NbCaO4 (#2)
functional: r²SCAN+rVV10
magnetic moment: 0.00 μB/atom

SrAg2SnS4 (I222)
functional: r²SCAN+rVV10
magnetic moment: 0.00 μB/atom

ZnCd7Hg16Mg8S32 (#121)
functional: HSEsol
magnetic moment: 0.00 μB/atom

AgCu4Sc (#216)
functional: r²SCAN
magnetic moment: 0.00 μB/atom

CoZn3Hg8Te12 (#1)
functional: r²SCAN+rVV10
magnetic moment: 0.00 μB/atom

VRbO3 (#57)
functional: r²SCAN+rVV10
magnetic moment: 0.00 μB/atom

GeAs (C2/m)
functional: r²SCAN
magnetic moment: 0.00 μB/atom

Nd2TeS2 (#164)
functional: HSE06+D3
remark: 4f moments left out
magnetic moment: 0.00 μB/atom

Pd8AgAu2 (C2/m)
functional: r²SCAN
remark: the magnetic order is undecided
magnetic moment: 0.18 μB/atom

AlPtLi2 (#216)
functional: r²SCAN
magnetic moment: 0.00 μB/atom

beta-MoZnO4
functional: r²SCAN+U
magnetic moment: 0.00 μB/atom

Mo2VTi2 (#166)
functional: GGA-PBEsol
magnetic moment: 0.00 μB/atom